SrScPt₂In (space group I-4m2), W_Sc, 1 in every 5 substituted | TM (remark: doubtful: it includes the strain energy of another functional's geometry) | substitution energy: 3.11 eV
Y₄CNSe₂ (space group P2/m), S_N, 1 in every 4 substituted | vdW-DF3-opt2 (remark: doubtful: it includes the strain energy of another functional's geometry) | substitution energy: -0.69 eV
MgZrPtAg (space group F-43m), Hf substituting for Zr, 1 in 8 | PET-OMat-S (machine-learned potential) | substitution energy: 0.06 eV
Ba₃CaRh₂O₉ (space group P-3m1), Co_Rh, 1 in every 4 substituted | r2SCAN (remark: doubtful: the cell isn't fully relaxed) | substitution energy: 0.18 eV
GaBNP (space group Pmc2₁), Ge_B, 1 in every 8 substituted | r2SCAN | substitution energy: 2.08 eV
Cs2SbOF5 (space group I4mm), Rb substituting for Cs, 1 in 8 | PBEsol | substitution energy: 0.15 eV
VAl₂ (space group Fddd), Ge_Al (next to 8 Al and 4 V), 1 in every 32 substituted | SevenNet-l3i5 (machine-learned potential) | substitution energy: 0.12 eV
W₃MoSe₆Te₂ (space group Pmm2), Sb_Te, 1 in every 4 substituted | r2SCAN+D3(BJ) | substitution energy: 1.37 eV